Calculated properties

H adatom on free-standing monolayer WSi₂N₄ by rev-vdW-DF2 (remark: one charge is never the lowest in HSE06 (negative U); such values missed their lab check) → transition level above valence band (+1/0) 0.84 eV, transition level below conduction band (+1/0) 1.24 eV, transition level relative to the vacuum level (+1/0) -4.51 eV, transition level above valence band (0/-1) 0.61 eV, transition level below conduction band (0/-1) 1.47 eV, transition level relative to the vacuum level (0/-1) -4.74 eV
CuAu-I ordered InGaAs₂, complex formed by a missing In atom and a H interstitial defect, ordered model with (001) planes alternately In and Ga (mostly random in practice), defect charge -2, symmetry Cs by PBEsol at r²SCAN's lattice → bond length H-As (at the defect, 64-site cell, one k-point) 1.539 Å
SiH3SiH2 adsorbed on Si-terminated TaSi2(10-12) precovered with 7.9 Br per nm², 1.53 nm² cell by RPBE//rev-vdW-DF2 (remark: the same calculation in rev-vdW-DF2 missed its lab check on clean surfaces; the surface itself rearranges; an adsorbed state may be short-lived; the layer has a lower arrangement that the search missed; may include a further rebuilding of the surface; the clean surface was searched harder than the layer) → change in adsorption energy from the clean surface (positive if weaker) 2.17 eV
monoclinic HfO₂ (P2₁/c), complex formed by C on the O site and a missing O atom, at O sites with 4 Hf neighbors (average 2.20 Å) and 3 Hf neighbors (average 2.08 Å), spin moment 0 μB in the 0 charge state and 1 μB in the -1 charge state by r2SCAN (remark: this method missed its lab check) → transition level above valence band (0/-1) 3.73 eV, transition level below conduction band (0/-1) 0.85 eV
Bi at the Σ17 (530)[001] symmetric tilt grain boundary in bcc Mo, one solute atom per 0.87 nm² by RPBE (remark: only its sign in r2SCAN was checked against measurements) → Rice-Wang change in the work of separation per solute atom (negative if embrittling) (solute at its most stable site on either fracture surface) -3.21 eV
HfZrO4 (Pc), C on O's site next to Sc on Hf's site, polar orthorhombic phase, Hf and Zr in alternate (001) planes, charge 0, spin 1/2, on the O site with 2 Hf and 1 Zr at a mean 2.11 Å, about C1 symmetry by PBEsol on HSE06 geometries (remark: this charge is never the stable one) → net spin on all the C atoms 0.56 electrons, net spin on all the Hf atoms 0.09 electrons, net spin on all the O atoms 0.27 electrons, net spin on all the Sc atoms 0.01 electrons, net spin on all the Zr atoms 0.08 electrons
monoclinic ZrO2 (P21/c), Ga on Zr's site next to La on Zr's site, charge -1, spin 1/2, about C1 symmetry, nucleus: Zr with 7 O at 2.07 to 2.22 Å, 2.18 Å from the atom with the most spin by PBEsol on HSE06 geometries (remark: this charge is never the stable one; the isotropic part is numerically unsure by about 3 MHz; the isotropic part lacks core polarization) → isotropic ⁹¹Zr hyperfine coupling a 5.31 MHz
GaN:Sc (P6₃mc) with [Sc] = 6.1×10²⁰ cm⁻³ (1.39% of Ga sites), periodic neutral impurities, r2SCAN lattice of the undoped host, spin-orbit coupling neglected by TASK on r²SCAN geometries (remark: not checked against measurements) → shift of the valence band edge on doping (aligned at the host's cores) -0.026 eV, spectral weight kept by the valence band edge 99 %, share of the valence band edge on Sc 0.4 %, shift of the conduction band edge on doping (aligned at the host's cores) 0.033 eV, spectral weight kept by the conduction band edge 99 %, share of the conduction band edge on Sc 0.2 %
formation of IrF₅* and F* from IrF₆* on the Al/Ir-terminated IrAl(110) slab with Al preadsorbed at an areal density of 3.9 nm⁻², slab cell with a surface area of 1.02 nm² by harmonic transition-state theory on RPBE//rev-vdW-DF2 (remark: only an estimate, as no saddle converged; may be too fast, as any rise to the separated fragments isn't counted) → log10 of the reaction probability per collision from the gas (300 °C) 0.0
the reaction Ru(cyclo[CCHCHCHCH])(Cp)* → Ru(Cp)* + cyclo[CCHCHCHCH]* on Al/Ru-terminated RuAl(110) by RPBE//rev-vdW-DF2 (remark: this method puts whole depositions too far uphill; an adsorbate's ring lies on the surface, and has nearly left its metal) → reaction energy (each species adsorbed separately) -0.16 eV
InGaZnO4 (R3m) with Sc on 11.1% of the Ga sites (1.4×10²¹ cm⁻³), crystal with Ga and Zn in separate layers, periodic array of neutral dopants, at the undoped r2SCAN lattice, no spin-orbit coupling by LAK on r²SCAN geometries (remark: not checked against measurements) → number of free carriers per dopant in the host's bands 0.00
Re-substituted InGaZnO₄ (R3m, 11.1% of the Zn sublattice, 1.4×10²¹ cm⁻³), crystal with Ga and Zn on separate layers, periodic array of neutral dopants, at the pristine r2SCAN lattice, dopant site point group 1, spin-orbit coupling not included by HSE06 on r²SCAN geometries (remark: not checked against measurements; another form is close in energy, and other methods may prefer it) → Fermi level above the conduction band edge 1.268 eV
a Ga vacancy near the interface of pseudomorphic Al0.25Ga0.75N on GaN(0001), 1.6 Å into the Al0.25Ga0.75N from interface 1, the Ga face, (0001), of GaN against Al0.25Ga0.75N, at a site bonded to 4 N by HISS (remark: one site in one model; the defect moves or rebonds away from this site; the same calculation in HSE06 missed its lab check) → transition level above valence band of GaN (+4/+3) 0.43 eV, transition level above valence band of GaN (+3/0) 1.11 eV
amorphous phase of In-Ga-Zn-O with 1:2:1 cation stoichiometry, O atom (bonded to 1 In, 1 Ga and 1 Zn; 4.00 Å from the defect) at interstitial H (charge +1; as a hydroxyl; nearest metals Zn at 2.2 Å, Zn at 2.6 Å, Ga at 2.7 Å, Ga at 2.8 Å and In at 2.9 Å) by LAK on r²SCAN geometries (remark: such values missed their lab check; a learned potential made the glass) → quadrupole coupling C_Q of ¹⁷O 2.99 MHz
bixbyite In2O3 (Ia-3), P on O's site, charge +2, spin 1/2, about C1 symmetry, nucleus: In with 5 O at 2.11 to 2.23 Å and 1 P at 2.74 Å, 2.74 Å from the atom with the most spin by r²SCAN on HSE06 geometries (remark: this charge is never the stable one; the isotropic part lacks core polarization) → isotropic ¹¹⁵In hyperfine coupling a -21.6 MHz, axial ¹¹⁵In hyperfine coupling b (A∥ = a + 2b) 20.0 MHz
surface reaction SiClI₂(a) → SiClI(a) + I(a) on the Si termination of HfSi(210) (unit cell axes b < c < a) by r²SCAN+rVV10//rev-vdW-DF2 (remark: not checked against measurements) → reaction energy (each species adsorbed separately) -0.27 eV